{"formula": "amorphous InGaZnO4 with a low mass density of 5.24 g cm⁻³", "case": "In atom (bonded to 6 O at 2.08 to 2.26 Å), quenched structure 6, no defects", "xc": "r²SCAN with semicore states", "remark": "such values missed their lab check, which had only other elements; a learned potential made the glass", "¹¹⁵In nuclear quadrupole coupling constant (C_Q) [MHz]": -224}